Within harmonic transition-state theory on RPBE//rev-vdW-DF2, the reaction Mo(C6H6)2* → Mo(cyclo[CCHCHCHCHCH])(C6H6)* + H* on Si-terminated tetragonal MoSi2(112) precovered with 19.4 Mo per nm² (simulation cell of 1.65 nm² in the surface plane) (remark: the barrier may be far too high, as the path may not begin at the reactant's lowest pose; the surface itself rearranges; may be too fast, as any rise to the separated fragments isn't counted) is found to have a reactive sticking coefficient at 300 °C (log10) of 0.0.